Task: estimate the r2SCAN result for GaY₂LaO₆ (space group Cc, no. 9).
Answer: formation enthalpy -3.4 eV/atom

Q: What does r2SCAN give for V₄SiB₄ (space group Immm, no. 71)?
A: The shear modulus G is 165.7 GPa and the Young's modulus is 410 GPa.

Q: What does PBE give for WSmBa₂O₆ (space group Fm3̄m, no. 225) (remark: 4f moments left out)?
A: The magnetic moment is 0.0 μ_B/atom.

Measurements on AuCuTe4 (kostovite) find a density of 8.43 g/cm³.
Q: What does r2SCAN+rVV10 give for AuCuTe₄ (space group P2/c, no. 13)?
A: The volumetric mass density is 8.00 g/cc, the energy relative to competing phases is -12 meV/atom, the cohesive energy is 3.06 eV/atom and the total DOS at the Fermi energy is 0.07 per eV per atom.

Q: What does r2SCAN give for RbBaI3 (space group Cmcm)?
A: The magnetic moment is 0.0 μ_B/atom.

Q: What does DD-r2SCANH with spin-orbit coupling give for Cu₂LiNaS₂ (space group Pmc2₁, no. 26)?
A: The minimum direct energy gap less the fundamental gap with the dielectric-dependent hybrid DD-r²SCANH is 0.17 eV.

Task: estimate the PBE result for Ca₃SrSe₄ (space group P3m1, no. 156).
Answer: magnetic moment 0.0 μ_B/atom

Q: What does r2SCAN give for Ba2AlOsO6 (space group Fm-3m)?
A: The formation enthalpy is -2.6 eV/atom.